{"compound": "K2ZnO2", "space_group": "Ibam, No. 72", "method": "MN12-SX", "computed max. energy gap near EF [eV]": 3.395, "computed ε(lowest unoccupied) − ε(highest occupied) [eV]": 3.395}
{"compound": "LiBaOH", "space_group": "P4/nmm, No. 129", "method": "HSE06", "computed max. energy gap near EF [eV]": 3.343, "computed ε(lowest unoccupied) − ε(highest occupied) [eV]": 3.343}
{"compound": "wurtsalt ZnZrN2", "system": "Si substitutional on N (Si_N) (6-fold site), 1 in 18", "method": "HISS", "computed max. energy gap near EF [eV]": 1.362, "computed ε(lowest unoccupied) − ε(highest occupied) [eV]": 1.362, "total magnetization of the cell [μ_B]": 1, "maximum local spin moment [μ_B]": 0.297}
{"compound": "MgSc2MoO6", "space_group": "R3, No. 146", "system": "Bi substitutional on Mg (Bi_Mg), 1 in 4", "method": "HSE06", "remark": "doubtful: the cell isn't fully relaxed", "computed max. energy gap near EF [eV]": 1.714, "computed ε(lowest unoccupied) − ε(highest occupied) [eV]": 1.714, "total magnetization of the cell [μ_B]": 9, "maximum local spin moment [μ_B]": 1.857}
{"compound": "SnSb2Te4", "space_group": "R-3m", "system": "Ir substituting for Sb, 1 in 8", "method": "r2SCAN+rVV10", "computed max. energy gap near EF [eV]": 0.260, "computed ε(lowest unoccupied) − ε(highest occupied) [eV]": 0.260}
{"compound": "AlNbO4", "space_group": "P21212", "method": "evGW@r2SCAN", "computed max. energy gap near EF [eV]": 4.574, "computed ε(lowest unoccupied) − ε(highest occupied) [eV]": 4.574}
{"compound": "K4AuCl3", "space_group": "Pm-3m, No. 221", "system": "Se substitutional on Cl (Se_Cl), 1 in 12", "method": "HSE06", "computed max. energy gap near EF [eV]": 2.767, "computed ε(lowest unoccupied) − ε(highest occupied) [eV]": 1.401, "total magnetization of the cell [μ_B]": 1, "maximum local spin moment [μ_B]": 0.506}
{"compound": "InGa5Sb6", "space_group": "P2, No. 3", "system": "P substitutional on Sb (P_Sb) (next to 3 Ga and 1 In), 1 in 12", "method": "r2SCAN+D3(BJ)", "computed max. energy gap near EF [eV]": 0.266, "computed ε(lowest unoccupied) − ε(highest occupied) [eV]": 0.266}